Calculations on ZnPd$_{2}$Sc$_{4}$ (R-3m) with r²SCAN yield a wavelength (dip in reflectance) of 460 nm and a reflectance (dip in reflectance) of 33 %.

With r²SCAN, we obtain for Rh$_{3}$MgSc$_{4}$ (P4/mmm) a wavelength (dip in reflectance) of 530 nm and a reflectance (dip in reflectance) of 34 %.

With r2SCAN+rVV10, we obtain for AuY$_{4}$PTe$_{2}$ (P2/m) a wavelength (dip in reflectance) of 620 nm and a reflectance (dip in reflectance) of 22 %.

Calculations on Bi$_{4}$Mg$_{2}$SrBa (I4mm) with r2SCAN+rVV10 yield a wavelength (dip in reflectance) of 680 nm and a reflectance (dip in reflectance) of 21 %.

Calculations on GaAuPdZr (F-43m) with r²SCAN yield a wavelength (dip in reflectance) of 400 nm and a reflectance (dip in reflectance) of 39 %.

With r²SCAN, we obtain for Rh$_{4}$TaHf$_{5}$ (P4/mmm) a wavelength (dip in reflectance) of 430 nm and a reflectance (dip in reflectance) of 37 %.

Calculations on LuRhSn (P-62m) with r²SCAN yield a wavelength (dip in reflectance) of 650 nm and a reflectance (dip in reflectance) of 41 %.

With r2SCAN+rVV10, we obtain for InSb$_{2}$Te (P4/mmm) a wavelength (dip in reflectance) of 530 nm and a reflectance (dip in reflectance) of 66 %.

With r²SCAN, we obtain for Zn$_{2}$AuSr$_{2}$ (Amm2) a wavelength (dip in reflectance) of 470 nm and a reflectance (dip in reflectance) of 45 %.

With r²SCAN, we obtain for In$_{3}$IrRh$_{2}$Y$_{3}$ (P-62m) a wavelength (dip in reflectance) of 600 nm and a reflectance (dip in reflectance) of 44 %.

With r²SCAN, we obtain for In$_{3}$Au$_{2}$Mg$_{8}$ (Cmmm) a wavelength (dip in reflectance) of 490 nm and a reflectance (dip in reflectance) of 62 %.

Calculations on ZnIr$_{2}$TiLa (I-4m2) with r²SCAN yield a wavelength (dip in reflectance) of 520 nm and a reflectance (dip in reflectance) of 51 %.

Calculations on Ga$_{3}$Ru$_{2}$NiZr$_{3}$ (P-62m) with r²SCAN yield a wavelength (dip in reflectance) of 560 nm and a reflectance (dip in reflectance) of 50 %.

Calculations on Zn$_{2}$PdSc (Cmcm) with r²SCAN yield a wavelength (dip in reflectance) of 610 nm and a reflectance (dip in reflectance) of 56 %.

Calculations on GaRh$_{2}$La (R-3m) with r²SCAN yield a wavelength (dip in reflectance) of 620 nm and a reflectance (dip in reflectance) of 55 %.

Calculations on AlZn$_{17}$Sc (R3m) with r²SCAN yield a wavelength (dip in reflectance) of 700 nm and a reflectance (dip in reflectance) of 68 %.

With r2SCAN+rVV10, we obtain for ScYTe$_{2}$ (R-3m) a wavelength (dip in reflectance) of 510 nm and a reflectance (dip in reflectance) of 8 %.

Calculations on Zn$_{2}$Pd$_{6}$B (Fm-3m) with r²SCAN yield a wavelength (dip in reflectance) of 720 nm and a reflectance (dip in reflectance) of 65 %.

Calculations on InRu$_{6}$Hf$_{5}$ (Immm) with r²SCAN yield a wavelength (dip in reflectance) of 480 nm and a reflectance (dip in reflectance) of 46 %.

Calculations on PdCu$_{2}$SiS$_{4}$ (I-42m) with r²SCAN yield a wavelength (dip in reflectance) of 610 nm and a reflectance (dip in reflectance) of 5 %.

With r²SCAN, we obtain for MoScGe (P4/nmm) a wavelength (dip in reflectance) of 530 nm and a reflectance (dip in reflectance) of 50 %.

Calculations on neodymium tritelluride (Cmcm) with r2SCAN+rVV10 yield a wavelength (dip in reflectance) of 480 nm and a reflectance (dip in reflectance) of 27 %.

Calculations on Ga$_{3}$NiBa$_{4}$ (Pmm2) with r²SCAN yield a wavelength (dip in reflectance) of 740 nm and a reflectance (dip in reflectance) of 44 %.

Calculations on BaMg6In6 (Immm) with r²SCAN yield a wavelength (dip in reflectance) of 720 nm and a reflectance (dip in reflectance) of 71 %.